(010)-oriented cerium monosilicide surface (Pnma, no. 62), 3.8 Å thick film; r²SCAN+SOC; CBM depth below vacuum: 2.68 eV
zirconium diiodide, nanosheet; DFT-HSE06; CBM depth below vacuum: 3.54 eV
aragonite (calcium carbonate), (001)-oriented surface, 11.9 Å thick film; DFT-PBEsol; CBM depth below vacuum: 0.92 eV
Cs2AgAuCl6 (I4/mmm), (100) surface, 14.4 Å film; DFT-HSE06; CBM depth below vacuum: 4.86 eV
In2SnO5 (Cmcm), (001) surface, 5.2 Å film; HSE12; CBM depth below vacuum: 3.96 eV
LaTlI, Sc substitutional on La in a sheet, on 1 of 8 sublattice sites; DFT-HSE06 (remark: doubtful); CBM depth below vacuum: 3.64 eV
(001)-oriented rubidium tetrabromoaurate surface (P21/c, no. 14), 17.5 Å thick film; sX-LDA; CBM depth below vacuum: 5.64 eV
(010)-oriented K5AuCl4 surface (C2/m, no. 12), 8.9 Å thick film; r²SCAN+rVV10; CBM depth below vacuum: 1.20 eV